Calculated properties

1. ordered Ba₀.₅Sr₀.₅ZrO₃ in Amm2: r2SCAN meta-GGA (remark: doubtful) harmonic mean of the directional hole effective masses 1.302 m0
2. SrCdOTe in Cmcm: revPBE+D3(BJ) harmonic mean of the directional hole effective masses 0.189 m0
3. GeSiN2O in P21, +3% biaxial strain in the (100) plane: DFT (PBEsol) (remark: doubtful) harmonic mean of the directional hole effective masses 5.284 m0
4. ordered Cd₀.₂₅Hg₀.₂₅Zn₀.₅Te in Cm, ε_[010] = +2%, uniaxial: PBE+D3(BJ) harmonic mean of the directional hole effective masses 0.097 m0
5. K₃TaNb₂O₉ in Amm2, (100) biaxial strain, ε = +3%: DFT (PBEsol) (remark: doubtful) harmonic mean of the directional hole effective masses 1.652 m0
6. ordered Sn₀.₂₅Si₀.₇₅O₂ in C2, ε_[001] = +0.5%, uniaxial: DFT-LDA harmonic mean of the directional hole effective masses 3.284 m0, E(ε) − E(0) -0.056 meV atom⁻¹, stress along the uniaxial loading direction (positive for tension) 0.175 GPa
7. ordered Cs₀.₅K₀.₅Cl in Cmcm: DFT (PBEsol) harmonic mean of the directional hole effective masses 2.217 m0, G_VRH 5.36 GPa, Hill-averaged Young's modulus 14.43 GPa, Poisson's ratio (Hill) 0.345, longitudinal wave speed c_L in a polycrystal 2.791 km/s
8. CaZnPI in R3m: AM05 (remark: doubtful) harmonic mean of the directional hole effective masses 0.288 m0